Task: estimate the DFT-r2SCAN result for a neutral vacant O site (next to 1 Fe and 1 Ta) in K<sub>3</sub>Ta<sub>2</sub>FeO<sub>9</sub> (potassium tantalum iron oxide) (space group P-3m1) (30-atom supercell, elemental reference states).
Answer: formation energy 0.95 eV

Task: estimate the r²SCAN+D3(BJ) result for a neutral vacant Cd site in K-Cd-Sn compound K<sub>2</sub>CdSn (space group Cmcm) (32-atom supercell, elemental reference states).
Answer: formation energy 1.44 eV

Q: What does DFT-r2SCAN give for a neutral Y vacancy (site 1 of 2) in Y6InTe5 (space group C2/m) (36-atom cell, from the pure elements)?
A: The formation energy is 1.24 eV.

Q: What does DFT-HSE06 give for a neutral vacant N site (site 1 of 3) in Sr<sub>2</sub>LaNbN<sub>4</sub> (strontium lanthanum niobium nitride) (space group Pmn2<sub>1</sub>) (32-atom supercell, elemental reference states)?
A: The formation energy is 3.25 eV.